Calculated properties

1. rhombohedral BaTl2S2 (#166), In replacing Tl, site fraction 1/14: B1WC calculated largest spacing between adjacent energy levels near the Fermi level 2.196 eV, calculated HOMO-LUMO gap 2.196 eV
2. (110)-oriented tetragonal Sc4Rh5In surface (#123), thickness t = 9.1 Å: vdW-DF2 calculated energy gap 0.00 eV
3. monoclinic Hf3Pt4Si4 (#12), Ni replacing Si (next to 3 Hf and 6 Pt), site fraction 1/12: r²SCAN ΔE_sub 1.42 eV
4. monoclinic Pb2TeO5 (#12): HSE06 direction-averaged hole mass mh (harmonic mean) 1.340 m_0
5. triclinic Pt4Cu2Al9 (#2): r²SCAN length of lattice vector a 4.203 Å, cell parameter along the b axis 6.631 Å, cell parameter along the c axis 8.827 Å
6. (100)-oriented tetragonal YZrGe surface (#129), thickness t = 4.1 Å: vdW-DF-cx density of states within about 0.2 eV of the Fermi energy 1.549 states/eV per atom
7. orthorhombic Ti3MoCo2Ge3 (#38): r²SCAN crystal density 7.471 g cm⁻³, average nearest-neighbor distance 2.455 Å, length of lattice vector a 3.515 Å, cell parameter along the b axis 10.95 Å, cell parameter along the c axis 6.645 Å, average bond length from Ge to its 9 closest atoms 2.552 Å
8. cubic Nb3Al2C (#213), O replacing C, site fraction 1/4: HSE06 calculated HOMO-LUMO gap 0.000 eV
9. Zr2ZnIn, (100) film, about 11 Å thick ({110} on the underlying tetragonal axes), with Ga for the outermost In: PBEsol work function 3.78 eV
10. hexagonal Mg3Y3RhPd2 (#189): optPBE-vdW (remark: doubtful: it includes the strain energy of another functional's geometry) heat of formation -0.70 eV/atom
11. (10-10)-oriented hexagonal CaAgBi surface (#186), thickness t = 12.5 Å: PBEsol E_vac − E_CBM 4.08 eV
12. Ca3Ir4Si4 (I-42m), Ag substituting for Ir, 1 in 12: optB88-vdW (remark: doubtful: it includes the strain energy of another functional's geometry) ΔE_sub 1.78 eV
13. (001)-oriented tetragonal Ba2IrO4 surface (#139), thickness t = 6.6 Å: MACE-MPA-0 (machine-learned potential) surface energy γ 0.45 J/m^2
14. hexagonal Fe6GaGe (#187): HSE06 density of states within about 0.4 eV of the Fermi energy 0.410 states/eV per atom, degree of spin polarisation around EF -38.20 %, largest local spin magnetic moment μ_spin 2.931 μB
15. rhombohedral Ca4RhAu3 (#166): r²SCAN length of lattice vector a 5.027 Å, cell parameter along the c axis 24.68 Å
16. orthorhombic Nb4CoRh3 (#42): r²SCAN (remark: doubtful: the cell and its end members may not have kept one structure) mixing enthalpy with respect to Pmma NbRh and Pmma NbCo 25.41 meV/atom
17. orthorhombic NbPdSi (#62), Pt replacing Pd, site fraction 1/8: optB88-vdW density of states within about 0.4 eV of the Fermi energy 0.568 states/eV per atom
18. tetragonal MoSn2 (#140), Cd replacing Sn, site fraction 1/16: LDA density of states within about 0.4 eV of the Fermi energy 0.486 states/eV per atom
19. Nb3Ru, (010)-oriented film, approx. thickness: 9 Å, orientation: {110} (parent cubic basis), substitution: Mo for outermost Nb: r²SCAN work function 4.54 eV
20. LiInSi2O6 clinopyroxene, Zn replacing In, site fraction 1/4: r²SCAN length of lattice vector a 9.766 Å, cell parameter along the b axis 9.029 Å, cell parameter along the c axis 5.368 Å, average distance from the impurity site to the 6 nearest atoms 2.089 Å, change in average atomic volume -1.417 %
21. orthorhombic VAl2 (#70), Zn replacing Al (next to 8 Al and 4 V), site fraction 1/32: PBEsol (remark: doubtful: it relaxed to a cell whose proportions differ from the given one's by over 8%) density of states within about 0.4 eV of the Fermi energy 0.674 states/eV per atom
22. TiZrTaSe6, nanosheet: optPBE-vdW work function 5.26 eV
23. hexagonal Ba5Ga5Sn (#187), neutral Ba interstitial, 33-atom simulation cell: HSE06 density of states within about 0.4 eV of the Fermi energy 0.257 states/eV per atom
24. SiC3O8 (C2): SevenNet-0 (machine-learned potential) (remark: doubtful: the cell and its end members may not have kept one structure) mixing enthalpy with respect to P1 SiO2 and P1 CO2 23.08 meV/atom